Simulation summary

alpha-quartz SiO2 [#154], -4.5% (0001) biaxial strain by DFT-PBEsol => relative change in the (0001) interplanar spacing 0.990 %
In2GaAlO6 [R3], +3% biaxial strain in the (0001) plane by DFT-PBEsol => relative change in the (0001) interplanar spacing -2.316 %